DFT results

rev-vdW-DF2 run on SiI2CH3 adsorbed on Si-terminated ZrSi2(021) (axes c < a < b) finished: Bader net charge Q_ads = -0.34 e, work function shift on adsorption at 1 adsorbate per 0.92 nm² = -0.60 eV, highest harmonic wavenumber of the adsorbate = 3024 1/cm
r2SCAN+rVV10 run on C2H2/Mo(110), clean surface, molecular adsorption, coverage 0.89 nm⁻² (remark: some Bader basins are ill defined) finished: sum of the net atomic Bader charges over the adsorbate = -1.23 e
rev-vdW-DF2 run on CH3C(C)CHCCH2 on Ru(0001) finished: Bader net charge Q_ads = -0.90 e, work function shift on adsorption at 1 adsorbate per 1.02 nm² = -0.66 eV, highest harmonic wavenumber of the adsorbate = 3025 1/cm
rev-vdW-DF2 run on CH3CH on the Si-terminated (111) surface of CoSi2 finished: Bader net charge Q_ads = -0.79 e, work function shift on adsorption at 1 adsorbate per 1.12 nm² = -0.29 eV, highest harmonic wavenumber of the adsorbate = 2982 1/cm
r2SCAN+rVV10 run on Hf(OMe)4 adsorbed on amorphous SiO2 with 2.1 OSiMe3 and 2.1 OH per nm², coverage 0.69 per nm², intact (remark: one small patch, and a learned potential made the glass; the surface is metastable, as it has a lower form; at best metastable, as a reacted form is lower in r2SCAN+rVV10) finished: sum of the net atomic Bader charges over the adsorbate = -0.02 e, vacuum level shift ΔE_vac due to adsorption = 0.09 eV
rev-vdW-DF2 run on atomic Si adsorbed on Si-terminated hexagonal MoSi2(10-11) finished: Bader net charge Q_ads = -0.01 e, work function shift on adsorption at 1 adsorbate per 1.07 nm² = -0.01 eV, highest harmonic wavenumber of the adsorbate = 283 1/cm
r2SCAN+rVV10 run on acetylacetone (enol) adsorbed on fluorinated α-Al2O3(0001), with 15.3 bridging F per nm², molecular adsorption, coverage 0.73 nm⁻² finished: sum of the net atomic Bader charges over the adsorbate = 0.03 e, vacuum level shift ΔE_vac due to adsorption = -0.18 eV
rev-vdW-DF2 run on BN(ads) on Al3Sc(111) with Al/Sc termination finished: Bader net charge Q_ads = -2.62 e, work function shift on adsorption at 1 adsorbate per 1.16 nm² = -0.08 eV, highest harmonic wavenumber of the adsorbate = 1224 1/cm